First-principles data

With r²SCAN+rVV10, we obtain for the (11-20) facet of O7Ti2Tl6 [#148] an IP of 5.1 eV.
With r2SCAN, we obtain for the (100) facet of B1 LaN an IP of 3.0 eV.
Calculations on the (211) facet of Ba2O6PbTi [#225] with r²SCAN+rVV10 yield an IP of 5.4 eV.
Calculations on the (0001) facet of KNbS2 [#194] with r2SCAN yield an IP of 2.2 eV.
With r²SCAN+U+rVV10, we obtain for the (010) facet of MnCH3PO3·H2O [#31] an IP of 5.0 eV.
With r²SCAN+rVV10, we obtain for the (100) surface of Nb2O5 [C2/m] an IP of 7.6 eV. As measured, Nb2O5 (phase not stated) has an ionisation energy of 7.79 eV.
With r²SCAN+rVV10, we obtain for the (100) facet of GaInN2 [#33] an IP of 5.5 eV.
With r2SCAN, we obtain for the (0001) surface of Sr4H2O3 [R-3m] an IP of 6.7 eV.